Calculated properties

crystal & space group & system & method & remark & result \\
\hline
bare Al(111) & - & ordered monolayer of the phosphonic acid C11H26NO3P (R-PO(OH)2 → RPO3H* + ½ H2, R = 11-aminoundecyl), 4.15 molecules per nm², 2 per cell & BEEF-vdW on rev-vdW-DF2 geometries & not checked against measurements & WF of the uncoated surface 4.27 eV \\
InGaZnO$_4$ in a low-density amorphous state at 5.53 g/cm³ & - & Ga atom (bonded to 4 O; 3.92 Å from the defect) at two interstitial H from a split H2 (charge 0; as one H on metal and a hydroxyl; the metals nearest to either H are Zn at 1.7 Å, Zn at 1.7 Å, Zn at 2.3 Å, Ga at 2.4 Å and Ga at 2.6 Å) & LAK on r2SCAN geometries & such values missed their lab check; a learned potential made the glass & ⁷¹Ga C_Q -14.4 MHz \\
ferroelectric orthorhombic hafnium oxide & - & nearest-neighbor $\mathrm{N_{O}}$–$\mathrm{Si_{Hf}}$ pair, defect charge -1, O site with CN = 4, C1 point symmetry & HSE06 at r2SCAN's lattice & the structure may be metastable in r2SCAN & mean Si–O distance (defect Si to 3 O neighbours) 1.681 Å; nitrogen–silicon bond distance in the defect center 1.756 Å \\
zirconium silicate & I4$_1$/amd, #141 & nearest-neighbor $\mathrm{La_{Zr}}$–$\mathrm{H_{i}}$ pair, lowest-energy configuration for each charge state & HSE & not checked against measurements & relaxation volume in charge state +2 with the Fermi level at the valence band maximum 20.0 Å^3; defect relaxation volume in charge state +2 at E$_F$ = E$_{CBM}$ 28.8 Å^3 \\
O interstitial in an amorphous Ga-Zn mixed oxide (Ga:Zn = 1:2 by moles of metal) & - & where the defect of charge 0 is a peroxide species, first O coordinated to Ga at 1.86 Å and Zn at 2.09 Å, second to Zn at 1.91 and 2.12 Å & HSE06 (relaxed in HSE06) & a learned potential made the glass; not checked against measurements, and a related check on crystals missed; the RPA puts such levels lower in energy; one site in one model & (0/-2) level's depth below the conduction band minimum 1.39 eV \\
hydroxylated rutile SnO$_2$(110) with 4.7 terminal OH and 4.7 bridging OH per nm² & - & reaction O-GaCl2* + H2O → O-GaCl(OH)* + HCl (co-reactant's ligand exchange; following O-H* + GaCl3 → O-GaCl2* + HCl; the grafted Ga is bonded to one O and one OH of the surface), surface supercell of 1.29 nm² & transition-state theory on RPBE//r2SCAN+rVV10 & r2SCAN+rVV10 missed its lab check on barriers; sensitive to the slab's thickness & log10 of the rate coefficient in s⁻¹ for crossing the barrier out of the adsorbed state at 300 °C 5.5; log10 of the rate coefficient in s⁻¹ for crossing the barrier out of the adsorbed state at 400 °C 6.6 \\
V_O with added N near the a-Al$_2$O$_3$/a-In$_3$GaZn$_2$O$_8$ interface & - & d$_{int}$ = 2.6 Å (in a-In$_3$GaZn$_2$O$_8$, from interface #1) & r²SCAN & one site in one model; the glass itself may hold the carrier; the defect moves or rebonds away from this site; includes a wider rearrangement of the stack; an unsure charge correction; the same calculation in HSE06 missed its lab check & thermodynamic charge-state transition energy (+5/+4) measured from the valence band top of amorphous In$_3$GaZn$_2$O$_8$ 0.68 eV \\
AlClI$_2$(ads) → AlI$_2$(ads) + Cl(ads) on Al-terminated Ni$_2$Al$_3$(10$\bar{1}$1) & - & - & RPBE//rev-vdW-DF2 & - & activation barrier relative to the adsorbed reactant 0.39 eV; E$_a$,app (from the gas-phase reactant) -1.57 eV \\
C dangling bond (backed by three Si, a C adatom over a second-layer C) with added F near the interface of SiO2 on the polar faces of 4H-SiC (model 2) & - & 0.4 Å deep in amorphous SiO$_2$ measured from interface 1, SiO$_2$ on the (0001) Si face of 4H-SiC & HSE & one site in one model; the site was built around H, so may be tight; a lower structure may be missing; not checked against measurements & E$_b$(F) at constant q = 0 (vs. free F atom, E$_b$ > 0 means bound) 4.78 eV; E$_b$(F) (free-atom reference, E$_F$ = E$_V$ of 4H-SiC, positive if bound) 2.25 eV; binding energy relative to an isolated F atom with the Fermi level at midgap of 4H-SiC (positive = bound) 3.82 eV; E$_{bind}$(F) (isolated-atom reference, exothermic positive, E$_F$ = E$_{CBM}$ of 4H-SiC) 4.78 eV \\
hydroxylated (101) face of α-cristobalite SiO$_2$ with 4.9 OH nm⁻² present as single silanols & - & band of the bend of OH bonded to Si (the higher in wavenumber of 2 such; 2 modes per cell) at the reacting site after the step O-SiMe3* + Sn(NMe2)4 → O-Sn(NMe2)3* + SiMe3(NMe2) (earlier: SiMe3(NMe2) binds at O-H and loses NMe2 as HNMe2), simulation cell of 1.6 nm² & GGA-PBEsol & not checked against measurements; the product may have lower forms & I$_{IR}$ per cell (E ⊥ surface) 22 km/mol \\
Ni5Al3 & Cmmm & O at a vacancy of Ni near Ni on Al's site, replacing one 2b Al atom, with the a axis shorter than b & PBEsol + defect scattering theory & not checked against measurements; probably only metastable against splitting into two defects; another form has nearly the same energy; it's magnetic in only some functionals & direction-averaged residual resistivity per atomic percent in the dilute limit 40.4 μΩ cm per at.% \\
reaction Al(C2H5)3* → Al(C2H5)2* + C2H5* on Al-terminated RuAl(100) precovered with 2.5 acac per nm² & - & 1.61 nm² cell, acac: acetylacetonate & rev-vdW-DF2 & - & stretched Al-C bond length in the TS geometry (bond breaking) 3.98 Å; magnitude of the imaginary vibrational wavenumber at the saddle point, slab kept rigid 168 cm⁻¹; net adsorbate charge at the transition state from Bader analysis -0.44 e; ZPE difference between transition state and initial state -0.03 eV \\
excess Mo atom in non-crystalline Ta$_{50}$Si$_{20}$N$_{30}$ & - & relaxed from the largest voids, site-averaged & PBEsol on r2SCAN geometries & the same calculation in r2SCAN missed its lab check; a learned potential made the glass; the glass settled further at some sites; a lower path may be missing; an estimate, as the glass settled further at some sites; single hops understate the barrier to diffusion & E$_{sol}$ at the TS of the minimum-barrier hop (vs. bulk Mo) 2.24 eV \\
clean W(110) & - & O atom (bonded to C; one of 3 alike) of intact adsorbed W(CO)6, surface concentration Γ = 0.88 nm⁻² & r2SCAN on r2SCAN+rVV10 geometries & partly dissociated, with a bond stretched by over 18%; at best metastable, as a reacted form is lower & initial-state Bader charge of O (no core hole) -1.11 e; max–min spread in initial-state O 1s chemical shifts among like atoms 0.22 eV \\
three-step thermal ALD of Ru on the Ru(0001) surface with sequential Ru(CO)$_5$, O$_3$ and H$_2$ exposures & - & doses: 10 Pa for 2 s then 100 Pa for 10 s then 100 Pa for 10 s, with 5 s purges & a mean-field microkinetic model on r2SCAN+rVV10//rev-vdW-DF2 (worse than guessing on published processes) & this model missed its lab check; the model has no sink for the precursor's carbon, so any that stays limits growth; unlimited, CVD-like growth from an endless supply of gas, with solid C favoured & net per-cycle Ru growth at 300 °C 22000 atoms/nm² \\
otherwise Cl-covered Ge(001)-2×1 & - & reaction H2O(g) → OH* + H* (dissociative adsorption) at the two atoms of one dimer (bare Ge and bare Ge), 2.56 nm² cell & rev-vdW-DF2//r2SCAN+rVV10 & r2SCAN+rVV10 missed its lab check on barriers & forward reaction barrier from the adsorbed state 1.30 eV; transition state energy with respect to the isolated reactants 0.23 eV; reverse barrier 1.21 eV \\
amorphous In-Ga-O with In:Ga = 1:1 & - & O atom (bonded to 1 In and 2 Ga at 1.85 to 2.19 Å), no defects, quench #5 & r²SCAN & such values missed their lab check; a learned potential made the glass & oxygen-17 quadrupolar coupling C_Q 5.39 MHz; quadrupolar asymmetry 0.29 \\
a-InGaZnO (In:Ga:Zn = 5:1:3) & - & Ga atom (bonded to 5 O; 3.73 Å from the defect) at an O vacancy holding two H (charge +2; as one H on metal and a hydroxyl; the missing O was bonded to 2 In and 2 Zn; nearest metals In at 1.9 Å, Zn at 2.1 Å, Zn at 2.2 Å, In at 2.6 Å and Zn at 3.7 Å) & LAK on r2SCAN geometries & such values missed their lab check; a learned potential made the glass; the sign means little, as η is near 1 & ⁷¹Ga C_Q -9.6 MHz \\
4H-SiC & P63mc & vacancy of Si next to interstitial O, on the hexagonal site of Si, net spin 1 μB at charge +1 and 0 μB at charge 0 & HISS & the same atoms are lower as another defect; the spin is unsure; may be a broken-symmetry spin state; the carrier changes its orbital on the way; such barriers missed their lab check, and real ones can be far lower & Marcus activation energy for electron capture by the defect in charge state +1 0.68 eV; Marcus activation energy for hole capture by the defect in charge state 0 0.01 eV \\
gas-phase dissociative ionization e⁻ + GaMe2(iPr-amd) → GaMe(iPr-amd)⁺ + CH3 + 2 e⁻ & - & iPr-amd: N,N'-diisopropylacetamidinato & PBE0-D3(BJ)//ωB97X-D3(BJ) & not checked against measurements & minimum energy thermochemically required for the reaction at 0 K 8.22 eV \\
gas-phase formation of SiF$_3$OCH(CH$_3$)$_2$ and HF from SiF$_4$ and CH$_3$CH(CH$_3$)OH by protonolysis & - & - & ωB97X-D3(BJ) & - & ΔS$_{rxn}$ at 298 K and 1 bar -14.6 J/(mol K); zero-point energy difference (products minus reactants) -5.6 kJ/mol \\
sinoite (disilicon dinitride oxide) & - & Si-site vanadium, atoms exchanged with reservoirs of the pure elements & HSE & a hybrid suits this metal reservoir poorly; not checked against measurements & q minimizing the formation energy E$_f$(q) at E$_F$ = E$_g$/2 above the VBM -1 e \\
Si dangling-bond defect of the Si_2O≡Si type near the interface of HfO$_2$ on Si(001) & - & 0.6 Å into the Si from interface 2, the lower (001) face of Si against HfO2, total charge 0, reaction: Si-H + H2O → Si-OH + H2 & HISS & one path at one site in one model; not checked against measurements & E$_{rel}$ of the initial state (ref. charge-neutral passivated site alone and free H$_2$O) -0.14 eV; final-state energy E$_{FS}$ measured from the neutral passivated site and gas-phase H$_2$O at infinite separation -0.92 eV \\
the transition state of the gas-phase ligand exchange Nb(CH3)3F2 + Al(CH3)3 → Nb(CH3)4F + Al(CH3)2F & - & singlet path, step 2 of 2 & ωB97X-D3(BJ) & - & imaginary-mode wavenumber (magnitude) 46 cm⁻¹; q$_{Hirshfeld}$ (first reactant fragment) -0.09 e \\
clean Au(111) & - & ordered monolayer of the carboxylic acid C7H5F9O2 (R-COOH → RCOO* + ½ H2, R = 1H,1H,2H,2H-perfluorohexyl) & BEEF-vdW on rev-vdW-DF2 geometries & not checked against measurements; without the herringbone reconstruction; a small difference, which magnifies errors & differential reaction energy per molecule from 2.29 to 2.75 molecules/nm² (negative = favorable) 0.2 eV; differential reaction energy per molecule from 2.75 to 3.43 molecules/nm² (negative = favorable) -0.2 eV \\
Ge–Si bond cleavage in Ge(SiH$_3$)(OH)$_2$-SiH$_3$ (a cluster model of SiGe) by OH⁻ in aqueous solution & - & 2 added explicit waters, c(etchant) = 1 mol/L, along the associative path & ωB97M-V/C-PCM//B3LYP-D4 & this method missed its lab check; the change with temperature is unreliable; ωB97M-V's barriers for Ge and SiGe are far above those from measured etch rates & log10(k$_{Eyring}$/s⁻¹) per bond at 80 °C with 1 mol/L etchant 4.2 \\
cubic diamond (carbon) & - & $\mathrm{Ni_{C}}$, q = +2 & r²SCAN & - & isotropic on-site force constant of Ni 33.4 eV/Å² \\
O-doped wurtzite Al$_{0.75}$Sc$_{0.25}$N with O on 6.25% of anion sites and charge-compensating vacancies on 2.08% of cation sites & - & ε = +1% (biaxial), (0001) film, Al$_{35}$Sc$_{12}$N$_{45}$O$_3$ SQS supercell, collective wurtzite-to-wurtzite inversion via the layered-hexagonal geometry & GGA-PBEsol & - & P$_{sp}$ (half the switching charge along c) 105.4 μC/cm2 \\
α-GeSe & Pnma & Er on Ge's site, with the pure elements as reservoirs & rev-vdW-DF2 with HSE06 band edges & the guest's 4f shell is frozen; not checked against measurements & defect formation energy at mid-gap -2.99 eV; q minimizing the formation energy E$_f$(q) at E$_F$ = E$_g$/2 above the VBM 1 e \\
bixbyite indium oxide & - & nearest-neighbor $\mathrm{Mg_{In}}$–$\mathrm{N_{O}}$ pair, charge +2, spin 1, on the In site with 6 O at a mean 2.19 Å, about C1 symmetry, nucleus: Mg with 5 O at 1.99 to 2.16 Å and 1 N at 2.33 Å, part of the defect, 2.33 Å from the atom with the most spin & DD-PBE0 on HSE06 geometries & the isotropic part lacks core polarization & ²⁵Mg isotropic hyperfine coupling constant 1.86 MHz; ²⁵Mg axial hyperfine parameter b (A∥ = a + 2b) -0.16 MHz \\
a-InGaZnO (In:Ga:Zn = 3:2:1) & - & O atom (bonded to 2 In and 1 Ga; 3.57 Å from the defect) at an O vacancy holding one H (charge +1; as H on metal; the missing O was bonded to 3 In; nearest metals In at 2.0 Å, In at 2.5 Å, In at 3.2 Å, In at 3.3 Å and Ga at 3.5 Å) & r²SCAN & such values missed their lab check; a learned potential made the glass & oxygen-17 quadrupolar coupling C_Q 3.93 MHz; quadrupolar asymmetry 0.52 \\
decomposition of surface-bound SiHCl$_3$ to surface-bound SiCl$_3$ and H on Si-terminated IrSi(011) (b < a < c) bearing an F precoverage of 5.1 per nm² & - & A = 1.57 nm² & harmonic transition-state theory on RPBE//rev-vdW-DF2 & may be too fast, as any rise to the separated fragments isn't counted; the reactant is unbound in this method, so this means little & log10(k$_1$/s⁻¹), forward step, T = 200 °C 6.2; log10(k$_1$/s⁻¹), forward step, T = 300 °C 7.2; log10(k$_1$/s⁻¹), forward step, T = 400 °C 8.0 \\